Simulation summary

Formula, Symmetry, System, Functional, Remark, Result
NbTi2Si3C6, P3m1, "neutral V_Nb defect, 48-atom cell, from the pure elements", PBEsol, -, ΔE_f 4.19 eV
Nb2RhAl3, P63/mmc, "(10-10) surface, 4.5 Å film", PBEsol, -, vacuum work function 3.98 eV
Hf3Fe2Ni, P4/mmm, "neutral Ni_Fe defect, 24-atom cell", LDA, -, density of electronic states g(E) within roughly 0.4 eV on either side of the Fermi level 0.849 states/eV per atom
La4PtSeS2, Imma, -, r²SCAN+SOC, -, calculated bandgap 0.00 eV
Ge2SSe, -, "neutral Se vacancy in a sheet, 32-atom cell", LDA, -, valence band maximum below the vacuum level 4.68 eV
Hf2Ni2Zn3, C2/m, "(100) face, 8.2 Å film", PBEsol, -, vacuum work function 3.90 eV
ScSiSe3, R-3, "sheet, 1 layer", r²SCAN, -, valence band maximum below the vacuum level 6.49 eV
Hf4InSn, P4/mcc, "(101) face, 4.3 Å film", r²SCAN, -, surface energy γ 1.55 J m-2
ScRu4Sn3, I4/mmm, "(100) face, 11.2 Å film", HSE06, doubtful: it includes the strain energy of another functional's geometry, surface energy γ 1.81 J m-2
wurtzite-stannite copper cadmium germanium selenide, -, "(110) face, 10.4 Å film", r²SCAN+rVV10, -, surface energy γ 0.39 J m-2
PdNi2Si2, P4/mbm, "neutral Pd_Ni defect, 30-atom cell, from the pure elements", HSE06, doubtful: it includes the strain energy of another functional's geometry, ΔE_f 0.09 eV
La2YLu3O9, P3m1, "neutral Lu_La defect (site 2 of 2), 60-atom cell, from the pure elements", r²SCAN, doubtful: a reported test of magnetic order or of stability may not show what is said of it, ΔE_f -0.89 eV
Hf4ZrSe10, C2/m, -, r²SCAN+D3(BJ), -, m_h* (harmonic average over directions) 0.551 mₑ
zinc oxide, Pbca, "(001) face, 8.4 Å film", r²SCAN+D4, -, surface energy γ 1.41 J m-2
Sr5Ge3, I4/mcm, "Ga_Ge defect (8-fold site), 1 in 12", rev-vdW-DF2, doubtful: it includes the strain energy of another functional's geometry, ΔE_sub 0.79 eV
Pd2Au2Ag3, C2/m, -, PBEsol, -, bulk modulus B 157 GPa